First-principles data

* ZnInGaO4 (R3m), Er on In's site: DD-RSH-CAM emission bandwidth at 300 K for electron capture by a center of charge +1 0.67 eV
* bixbyite In<sub>2</sub>O<sub>3</sub> (Ia-3, no. 206), Mo<sub>In</sub>-Sn<sub>In</sub> pair: HSE06 (remark: shallow levels aren't counted) most positive stable net charge 4 e, q<sub>min</sub> (most negative stable charge) 2 e
* PtSi (P4/nmm, no. 129), (100) facet, terminated by a half layer of PtSi, with PtSi beneath: r2SCAN surface energy 1.16 J m⁻²
* Ba<sub>4</sub>In<sub>6</sub>O<sub>13</sub> (Iba2, no. 45), (100) facet, terminated by a half layer of O, with O beneath, from the bulk band edges: HSE06 ionization potential (IP) 5.97 eV
* ZnGe<sub>0.25</sub>Sn<sub>0.75</sub>As<sub>2</sub> (I-42d, no. 122), substitutionally disordered alloy: r2SCAN+rVV10 mean first-shell distance R for Sn–As pairs 2.61 angstrom, mean first-shell distance R for Ge–As pairs 2.46 angstrom
* Cs2I4O11 (P21/c), K on Cs's site, site 4e at 0.37 0.25 0.43, in equilibrium with the phases into which the crystal would decompose: r2SCAN with HSE06 band edges defect formation energy E^f for a mid-gap Fermi level 0.28 eV
* α-V<sub>2</sub>O<sub>5</sub> (Pmmn, no. 59), (001) facet, O-terminated, with V beneath, from the bulk band edges: r2SCAN+rVV10 EA 6.86 eV; vs experimental value: V2O5 (Pmmn): electron affinity 6.46 eV
* TiFeRuSi (F-43m), B on Si's site, in the growth that favours it most: r2SCAN with HSE06 band edges formation energy E<sub>f</sub> of the defect with charge 0 for a Fermi level at the top of the valence band 2.94 eV, formation energy E<sub>f</sub> of the defect with charge -1 for a Fermi level at the top of the valence band 2.95 eV